[r2SCAN+rVV10] a-HfO2 with a surface OH coverage of 6.7 per nm², reaction [C5H7O2]* + HfCpCl3 → Cl* + [C5H7O2]Hf(C5H5)Cl2* (HfCpCl3 = trichloro(cyclopentadienyl)hafnium) at a full inhibitor layer of acetylacetone (enol) (bound by Hacac + OH* → C5H7O2* + H2O; 3.3 per nm²), less one molecule per cell,, surface cell area 1.19 nm² (remark: an unconfirmed saddle; one patch of a glass that a learned potential made): net Bader charge of the reacting O atom at the TS = -1.25 e, net Bader charge of the reacting Cl atom at the TS = -0.63 e